Simulation summary

## Ta on Cu's site in amorphous Cu50Ta50, mean over sites
DFT (r2SCAN) results
remark: not checked against measurements; a learned potential made the glass; only 1 site gave a value; sites were chosen for an easy hop of the host's atom
impurity–vacancy binding energy with a neighboring V_Cu (positive values mean attraction): -0.17 eV

## V on Cu's site in amorphous Cu50Ta50, mean over sites
PBEsol on r2SCAN geometries results
remark: not checked against measurements; a learned potential made the glass; only 1 site gave a value; sites were chosen for an easy hop of the host's atom
impurity–vacancy binding energy with a neighboring V_Cu (positive values mean attraction): -0.10 eV
Em (hop into adjacent Cu vacancy): 1.04 eV